Formula & Symmetry & Theory & Result \\
\hline
monoclinic Ag3Cr(PO4)2 & C2/m & r2SCAN+U & mean Bader basin volume (Ag) 17.7 Å³; mean Bader basin volume (Cr) 7.7 Å³; mean Bader basin volume (P) 2.7 Å³; mean Bader basin volume (O) 12.5 Å³ \\
triclinic TlRe3S4Cl2 & P-1 & r2SCAN+rVV10 & mean Bader basin volume (Tl) 30.0 Å³; mean Bader basin volume (Re) 13.0 Å³; mean Bader basin volume (S) 24.5 Å³; mean Bader basin volume (Cl) 28.6 Å³ \\
orthorhombic Rh6In5Ga & Cmmm & r²SCAN & mean Bader basin volume (Rh) 17.7 Å³; mean Bader basin volume (In) 14.7 Å³; mean Bader basin volume (Ga) 12.2 Å³ \\
monoclinic CeCo2CmO6 & P21 & r2SCAN+U & mean Bader basin volume (Ce) 14.9 Å³; mean Bader basin volume (Co) 8.0 Å³; mean Bader basin volume (Cm) 16.0 Å³; mean Bader basin volume (O) 11.7 Å³ \\
monoclinic Cr2TiSe4 & Cm & r²SCAN & mean Bader basin volume (Cr) 11.4 Å³; mean Bader basin volume (Ti) 10.3 Å³; mean Bader basin volume (Se) 27.2 Å³ \\
orthorhombic Fe2Ni3Pt3 & Pmmm & r²SCAN & mean Bader basin volume (Fe) 9.8 Å³; mean Bader basin volume (Ni) 10.7 Å³; mean Bader basin volume (Pt) 17.2 Å³ \\
Y3MgZn8 & R3m & r²SCAN & mean Bader basin volume (Y) 16.8 Å³; mean Bader basin volume (Mg) 7.5 Å³; mean Bader basin volume (Zn) 20.2 Å³ \\
orthorhombic Ta2NiRh2 & Cmc21 & r²SCAN & mean Bader basin volume (Ta) 13.2 Å³; mean Bader basin volume (Ni) 12.8 Å³; mean Bader basin volume (Rh) 17.9 Å³ \\
tetragonal CaY2Sb2 & P4/mbm & r2SCAN+rVV10 & mean Bader basin volume (Ca) 16.0 Å³; mean Bader basin volume (Y) 19.5 Å³; mean Bader basin volume (Sb) 41.5 Å³ \\
Na3TiV2O6 & C2/m & r2SCAN+U & mean Bader basin volume (Na) 7.5 Å³; mean Bader basin volume (Ti) 6.9 Å³; mean Bader basin volume (V) 8.8 Å³; mean Bader basin volume (O) 13.3 Å³ \\
rhombohedral BaPdZnIn & R3m & r²SCAN & mean Bader basin volume (Ba) 31.2 Å³; mean Bader basin volume (Pd) 26.5 Å³; mean Bader basin volume (Zn) 19.4 Å³; mean Bader basin volume (In) 30.6 Å³ \\
CaPt2B & P6222 & r²SCAN & mean Bader basin volume (Ca) 12.3 Å³; mean Bader basin volume (Pt) 22.5 Å³; mean Bader basin volume (B) 7.8 Å³ \\
Mg6Ag5In & Immm & r²SCAN & mean Bader basin volume (Mg) 6.4 Å³; mean Bader basin volume (Ag) 30.5 Å³; mean Bader basin volume (In) 33.0 Å³ \\
tetragonal Sc4CuZn & P4/mmm & r²SCAN & mean Bader basin volume (Sc) 15.9 Å³; mean Bader basin volume (Cu) 25.9 Å³; mean Bader basin volume (Zn) 27.2 Å³ \\
orthorhombic ScPd4Pt & Cmmm & r²SCAN & mean Bader basin volume (Sc) 9.5 Å³; mean Bader basin volume (Pd) 16.0 Å³; mean Bader basin volume (Pt) 19.2 Å³ \\
orthorhombic CdSiN2 & Pna21 & r²SCAN & mean Bader basin volume (Cd) 15.3 Å³; mean Bader basin volume (Si) 3.2 Å³; mean Bader basin volume (N) 14.4 Å³ \\
Sc2Mg2CuAgAu2 & P-4m2 & r²SCAN & mean Bader basin volume (Sc) 11.1 Å³; mean Bader basin volume (Mg) 6.0 Å³; mean Bader basin volume (Cu) 21.8 Å³; mean Bader basin volume (Ag) 24.9 Å³; mean Bader basin volume (Au) 31.1 Å³ \\
LaMnGeO5 & P-1 & r2SCAN+U & mean Bader basin volume (La) 17.9 Å³; mean Bader basin volume (Mn) 8.1 Å³; mean Bader basin volume (Ge) 7.8 Å³; mean Bader basin volume (O) 13.6 Å³ \\
orthorhombic TiTa2Rh3 & Cmmm & r²SCAN & mean Bader basin volume (Ti) 9.3 Å³; mean Bader basin volume (Ta) 14.1 Å³; mean Bader basin volume (Rh) 18.2 Å³ \\
tetragonal CaNi2Zn4 & I4/mmm & r²SCAN & mean Bader basin volume (Ca) 12.3 Å³; mean Bader basin volume (Ni) 14.4 Å³; mean Bader basin volume (Zn) 15.1 Å³ \\
orthorhombic Ba3Ag4Zn4 & Immm & r²SCAN & mean Bader basin volume (Ba) 29.1 Å³; mean Bader basin volume (Ag) 27.8 Å³; mean Bader basin volume (Zn) 23.2 Å³ \\
orthorhombic Ba8As2P3 & Cmmm & r2SCAN+rVV10 & mean Bader basin volume (Ba) 31.5 Å³; mean Bader basin volume (As) 52.8 Å³; mean Bader basin volume (P) 40.6 Å³ \\
monoclinic (N2H5)2(C6O4Cl2) & P21/c & r2SCAN+rVV10 & mean Bader basin volume (C) 7.7 Å³; mean Bader basin volume (H) 2.5 Å³; mean Bader basin volume (O) 15.5 Å³; mean Bader basin volume (N) 13.2 Å³; mean Bader basin volume (Cl) 25.6 Å³ \\
TlAgYCl5 & C2/c & r2SCAN+rVV10 & mean Bader basin volume (Tl) 30.7 Å³; mean Bader basin volume (Ag) 22.5 Å³; mean Bader basin volume (Y) 13.9 Å³; mean Bader basin volume (Cl) 31.3 Å³ \\
rhombohedral CuGePSe & R3m & r²SCAN & mean Bader basin volume (Cu) 14.3 Å³; mean Bader basin volume (Ge) 17.6 Å³; mean Bader basin volume (P) 23.5 Å³; mean Bader basin volume (Se) 26.1 Å³ \\
triclinic K3MgTi7O16 & P1 & r2SCAN+U & mean Bader basin volume (K) 20.9 Å³; mean Bader basin volume (Mg) 4.6 Å³; mean Bader basin volume (Ti) 7.2 Å³; mean Bader basin volume (O) 15.1 Å³ \\
triclinic K4WO5 & P-1 & r²SCAN & mean Bader basin volume (K) 19.8 Å³; mean Bader basin volume (W) 10.4 Å³; mean Bader basin volume (O) 17.5 Å³ \\
LaCuP2 & P4/nmm & r²SCAN & mean Bader basin volume (La) 20.5 Å³; mean Bader basin volume (Cu) 12.0 Å³; mean Bader basin volume (P) 21.7 Å³ \\
tetragonal VNiPt2 & I4/mmm & r²SCAN & mean Bader basin volume (V) 9.0 Å³; mean Bader basin volume (Ni) 10.7 Å³; mean Bader basin volume (Pt) 17.1 Å³ \\
Ti6WRh5 & Cmmm & r²SCAN & mean Bader basin volume (Ti) 9.5 Å³; mean Bader basin volume (W) 20.9 Å³; mean Bader basin volume (Rh) 20.0 Å³ \\
orthorhombic LaHfCu10 & Pmmm & r²SCAN & mean Bader basin volume (La) 20.8 Å³; mean Bader basin volume (Hf) 15.2 Å³; mean Bader basin volume (Cu) 13.8 Å³ \\
tetragonal La2CoAgC & P4/mmm & r²SCAN & mean Bader basin volume (La) 22.8 Å³; mean Bader basin volume (Co) 18.3 Å³; mean Bader basin volume (Ag) 29.0 Å³; mean Bader basin volume (C) 14.0 Å³ \\